Computed values

Cd6Zn3MgS2Te8 (P1) | vdW-DF2 (remark: doubtful: it includes the strain energy of another functional's geometry) | excess enthalpy over a mechanical mixture of Imm2 Mg2Cd3STe4 and Imm2 Zn2Cd3STe4 0.586 meV/atom